According to r2SCAN+rVV10, the etch step (*Ge)2(*GeH)SiF + HF(g) + H2O(g) → (*Ge)2SiF2 + *GeH2 + H2O(g) (HF breaking the Si-Ge dimer bond, with H2O as the proton's relay; Ge in place of three of the site's Si neighbours) on Si(100)-(2×1):H with one H on each dimer atom (1.18 nm² surface cell) (remark: not checked against measurements) has a co-adsorption energy of both molecules before reaction (negative if bound) of -0.83 eV, a reaction energy (from the separated reactants to the separated products) of -1.45 eV, a reaction energy (from the separated reactants to the adsorbed products, before desorption) of -1.68 eV and a desorption energy of the gaseous product of 0.23 eV.
According to r2SCAN+rVV10, the etch step (*Ge)3GeH + H2O(g) + H2O(g) → (*Ge)2GeH(OH) + *GeH + H2O(g) (H2O breaking the Ge-Ge back bond, with a second H2O as the proton's relay) on hydrogen-terminated germanium (111) with one Ge-H bond per top-layer atom (1.25 nm² surface cell) (remark: not checked against measurements) has a co-adsorption energy of both molecules before reaction (negative if bound) of -0.54 eV, a reaction energy (from the separated reactants to the separated products) of 0.90 eV, a reaction energy (from the separated reactants to the adsorbed products, before desorption) of 0.62 eV and a desorption energy of the gaseous product of 0.28 eV.
At the ωB97M-V//r2SCAN+rVV10 with a CCSD(T) cluster correction level, the etch step (*O)2Si(OH)2 + H2O(g) + H2O(g) → (*O)Si(OH)3 + *OH + H2O(g) (H2O breaking the Si-O back bond, with a second H2O as the proton's relay; once the site has reacted with 1 H2O) on hydroxylated α-cristobalite SiO2(101) with 4.9 single silanols per nm² (1.63 nm² surface cell) (remark: not checked against measurements) shows a co-adsorption energy of both molecules before reaction (negative if bound) of -1.26 eV, a reaction energy (from the separated reactants to the separated products) of -0.09 eV, a reaction energy (from the separated reactants to the adsorbed products, before desorption) of -0.68 eV and a desorption energy of the gaseous product of 0.59 eV.
According to r2SCAN+rVV10, the etch step (*N)(*O)2Si(NH2) + HF(g) + H2O(g) → (*N)(*O)2SiF + H2O(g) + NH3(g) (HF replacing NH2, with H2O as the proton's relay) on NH2/OH/NH-terminated a-Si2N2O (1.7, 3.4 and 3.4 groups/nm², respectively) (Si site with initial bond lengths Si-O 1.63, 1.64 Å and Si-N 1.71, 1.72 Å, breaking the 1.71 Å bond, 1.18 nm² cell) (remark: not checked against measurements; one patch of a glass that a learned potential made; one site of one small amorphous model; the surface is metastable, as it has a lower form) has a co-adsorption energy of both molecules before reaction (negative if bound) of -1.46 eV.
At the r2SCAN+rVV10 level, the etch step (*N)3SiF + HF(g) + H2O(g) → (*N)2SiF2 + *NH + H2O(g) (HF breaking the Si-N back bond, with H2O as the proton's relay) on amorphous Si3N4 with 4.3 NH2 and 4.3 NH per nm² (initial bond lengths at one Si site: Si–F 1.59 Å, Si–N 1.73, 1.76, 1.78 Å, cell area 1.16 nm²) (remark: not checked against measurements; one patch of a glass that a learned potential made; one site of one small amorphous model; the surface is metastable, as it has a lower form) shows a co-adsorption energy of both molecules before reaction (negative if bound) of -1.53 eV and a reaction energy (from the separated reactants to the separated products, at the best site found) of -2.09 eV.
At the RPBE//r2SCAN+rVV10 level, the etch step (*Ge)(*GeH)(*Si)Si(OH) + HF(g) + HF(g) → (*Ge)(*Si)SiF(OH) + *GeH2 + HF(g) (HF breaking the Si-Ge dimer bond, with a second HF as the proton's relay) on Si0.5Ge0.5(100), with OH on each dimer's Si and H on its Ge, on alternate sides of the row (at the Si that starts bonded to O at 1.66, Si at 2.36, Ge at 2.40 and Ge at 2.46 Å, whose 2.46 Å bond breaks, 1.22 nm² cell) (remark: not checked against measurements; one random arrangement of the alloy) shows a co-adsorption energy of both molecules before reaction (negative if bound) of -0.71 eV, a reaction energy (from the separated reactants to the separated products) of -0.83 eV, a reaction energy (from the separated reactants to the separated products, at the best site found) of -0.92 eV, a reaction energy (from the separated reactants to the adsorbed products, before desorption) of -1.01 eV and a desorption energy of the gaseous product of 0.18 eV.
According to r2SCAN+rVV10, the etch step *Zn + *OH + HF(g) + H2O(g) → *Zn-F + H2O(g) + H2O(g) (HF turning OH into H2O, with H2O as the proton's relay, with its F going to Zn) on amorphous InGaZnO4 with 6.9 OH per nm² (1.16 nm² cell) (remark: not checked against measurements; one patch of a glass that a learned potential made; the surface is metastable, as it has a lower form) has a co-adsorption energy of both molecules before reaction (negative if bound) of -1.83 eV, a reaction energy (from the separated reactants to the separated products) of 0.83 eV, a reaction energy (from the separated reactants to the separated products, at the best site found) of -0.33 eV and a reaction energy (from the separated reactants to the adsorbed products, before desorption) of -1.59 eV.
At the RPBE//r2SCAN+rVV10 level, the etch step *Al + *OH + HF(g) + HF(g) → *Al-F + HF(g) + H2O(g) (HF turning OH into H2O, with a second HF as the proton's relay) on a-Al2O3 surface, OH coverage 7.2 nm⁻² (1.11 nm² surface cell) (remark: not checked against measurements; one patch of a glass that a learned potential made; other bonds change too; the surface is metastable, as it has a lower form) shows a co-adsorption energy of both molecules before reaction (negative if bound) of -1.07 eV.
At the RPBE//r2SCAN+rVV10 level, the etch step *Al + *NH2 + HF(g) + HF(g) → *Al-F + HF(g) + NH3(g) (HF turning NH2 into NH3, with a second HF as the proton's relay) on slab of AlN(0001) with NH3 on one quarter of the topmost Al atoms and NH2 on all the others (1.00 nm² surface cell) (remark: not checked against measurements; the polar slab has an unscreened field) shows a co-adsorption energy of both molecules before reaction (negative if bound) of -0.13 eV, a reaction energy (from the separated reactants to the separated products) of -1.94 eV and a reaction energy (from the separated reactants to the adsorbed products, before desorption) of 0.68 eV.
According to RPBE//r2SCAN+rVV10, the etch step *In + *PH + HF(g) + NH3(g) → *In-F + *PH-H + NH3(g) (HF splitting its H-F bond over In and PH, with NH3 as the proton's relay) on InP(100)-(2×2), ending in P dimers with one H each (1.39 nm² cell) (remark: not checked against measurements) has a co-adsorption energy of both molecules before reaction (negative if bound) of -0.62 eV, a reaction energy (from the separated reactants to the separated products) of -0.26 eV, a reaction energy (from the separated reactants to the adsorbed products, before desorption) of -0.19 eV and a desorption energy of the gaseous product of -0.07 eV.